Calculated properties

- LuF3 (lutetium fluoride) (Pm-3m, No. 221): PET-MAD-S 1.6 (machine-learned potential) average volume per atom 19.2 Å3/atom
- ScCuO2, (11-20) film, about 10 Å thick, with Al for the outermost Sc: optPBE-vdW conduction band minimum below the vacuum level 3.20 eV